Simulation summary

Task: estimate the r2SCAN result for monoclinic CaO12Si4Sr3 (space group No. 5).
Answer: mass per unit volume 3.76 g/cc and cohesion energy 6.22 eV atom⁻¹

Task: estimate the r2SCAN result for NaZr2Te4 (space group P2/m).
Answer: mass per unit volume 5.36 g/cc, energy relative to competing phases -9 meV per atom, cohesion energy 4.19 eV atom⁻¹ and DOS(EF) 0.41 per eV per atom

Task: estimate the r2SCAN result for tetragonal CdMgS4Zn2 (space group No. 121).
Answer: mass per unit volume 3.80 g/cc, energy relative to competing phases 23 meV per atom and cohesion energy 3.27 eV atom⁻¹

Q: What does r2SCAN give for rhombohedral Li4N2Zn (space group No. 166)?
A: The mass per unit volume is 2.81 g/cc, the energy relative to competing phases is -60 meV per atom and the cohesion energy is 2.96 eV atom⁻¹.